Within r²SCAN, HfTc2O6 (C2/m) is found to have a B0 of 232 GPa.